Computed values

Crystal & Symmetry & Method & Computed E$_{g}$ [eV] \\
\hline
La$_{16}$Ga$_{8}$AsN$_{23}$ & P2 & r2SCAN+rVV10 & 1.50 \\